DFT results

* I-doped 2H-MoTe<sub>2</sub> (P63/mmc, 6.25% of Te sites substituted, 1.6×10²¹ cm⁻³), bulk vdW solid, neutral dopant array, undoped-host lattice parameters from r2SCAN+rVV10, site point group 3m: r2SCAN+rVV10 (remark: not checked against measurements; another form is close in energy, and other methods may prefer it) linear lattice strain per dopant density 0.55 Å³, computed change in the band gap from the dopants' lattice strain alone 0.025 eV